We ran DFT-r2SCAN on the (10-10) surface of anti-CdI2-type Ti2O (P-3m1) (ending in Ti over Ti and, on the other side, ending in O over Ti) and found that its average surface energy of the two slab faces is 2.45 J m-2 and its average isotropic surface stress (positive = tensile) is 1.2 N/m.
We ran DFT-r2SCAN on the (11-21) surface of La3Ga5SnO14 (P321) (ending in 2 O over O, GaO (out of GaO2) and GaO and, on the other side, ending in O (out of GaO2) over O) and found that its average surface energy of the two slab faces is 1.09 J m-2 and its average isotropic surface stress (positive = tensile) is 1.5 N/m.
When the (0001) surface of Y10NiAl3 (P63/mmc) (ending in Y over 3 Y and, on the other side, ending in 3 Y over Y3NiAl3) is calculated with DFT-r2SCAN, the average surface energy of the two slab faces is 1.20 J m-2 and the average isotropic surface stress (positive = tensile) is 1.3 N/m.
We ran DFT-r2SCAN on the (001) face of Ba$_3$ZrRuO$_7$ (#107) (O termination above Ba and RuO$_2$ and, on the other side, O termination above Ba and ZrO$_2$) and found that its average surface energy of the two slab faces is 0.50 J m-2 and its average isotropic surface stress (positive = tensile) is 0.7 N/m.
We ran DFT-r2SCAN on the (110) surface of Sc2MnRh5B2 (P4/mbm) (ending in 2 Mn over ScRh2 and, on the other side, ending in ScRh2 over B) and found that its average surface energy of the two slab faces is 2.17 J m-2 and its average isotropic surface stress (positive = tensile) is 2.4 N/m.
We ran DFT-r2SCAN on the (100) face of Na$_{11}$Li$_5$Ba$_{14}$N$_6$ (#216) (2 Na termination above 2 Li and, on the other side, N termination above 4 Ba) and found that its average surface energy of the two slab faces is 0.25 J m-2 and its average isotropic surface stress (positive = tensile) is 0.3 N/m.
When the (101) surface of Co2ZnGa (I4/mmm) (ending in half a plane of Co over Ga and, on the other side, ending in half a plane of Co over Zn) is calculated with DFT-r2SCAN, the average surface energy of the two slab faces is 2.00 J m-2 and the average isotropic surface stress (positive = tensile) is 1.9 N/m.
When the (001) surface of Nb2RuPtSn2 (I-42d) (ending in Nb2Sn2 over RuPt and, on the other side, ending in RuPt over Nb2Sn2) is calculated with DFT-r2SCAN, the average surface energy of the two slab faces is 2.23 J m-2 and the average isotropic surface stress (positive = tensile) is 1.6 N/m.
We ran r²SCAN+U on the (01$\bar{1}$2) face of WMoF$_6$ (#148) (2 F termination above WMo and, on the other side, 2 F termination above 2 F and WMo) and found that its average surface energy of the two slab faces is 0.83 J m-2, its filled surface-state level above E$_v$ is 0.39 eV, its offset of the empty surface band minimum below the bulk CBM is 1.50 eV and its average isotropic surface stress (positive = tensile) is 0.2 N/m.
When the (0001) face of alpha-MoB$_2$ (Mo termination above 2 B and, on the other side, 2 B termination above Mo) is calculated with DFT-r2SCAN, the average surface energy of the two slab faces is 2.32 J m-2 and the average isotropic surface stress (positive = tensile) is -1.9 N/m.
We ran DFT-r2SCAN on the (001) face of Ho$_3$Ru$_2$Ge$_3$ (#63) (Ho termination above Ru and, on the other side, HoGe termination above Ho) and found that its average surface energy of the two slab faces is 1.42 J m-2 and its average isotropic surface stress (positive = tensile) is 1.1 N/m.
We ran DFT-r2SCAN on the (001) surface of Ba3IrO7 (P4/mbm) (ending in Ba2O over 2 O and, on the other side, ending in 2 O over BaIrO2) and found that its average surface energy of the two slab faces is 0.91 J m-2 and its average isotropic surface stress (positive = tensile) is 0.4 N/m.
We ran DFT-r2SCAN on the (0001) face of URhIn (#189) (Rh$_2$In$_3$ termination above U$_3$Rh and, on the other side, U$_3$Rh termination above Rh$_2$In$_3$) and found that its average surface energy of the two slab faces is 1.39 J m-2 and its average isotropic surface stress (positive = tensile) is 1.2 N/m.
When the (001) surface of Ba2GdMoO6 (C2/m) (ending in O over GdMoO2 and, on the other side, ending in O over 2 Ba) is calculated with r²SCAN+U, the average surface energy of the two slab faces is 0.95 J m-2 and the average isotropic surface stress (positive = tensile) is 0.8 N/m.
When the (10-10) surface of Y5Ge3 (P63/mcm) (ending in YGe over Y and, on the other side, ending in Y over Y and Ge) is calculated with DFT-r2SCAN, the average surface energy of the two slab faces is 1.37 J m-2 and the average isotropic surface stress (positive = tensile) is 0.9 N/m.
We ran DFT-r2SCAN on the (11-23) surface of HoAl3(BO3)4 (R32) (ending in 3 O over B and, on the other side, ending in O over 2 O, O and Ho) and found that its average surface energy of the two slab faces is 1.30 J m-2, its filled surface-state level above E$_v$ is 1.27 eV, its offset of the empty surface band minimum below the bulk CBM is 0.93 eV and its average isotropic surface stress (positive = tensile) is 1.7 N/m.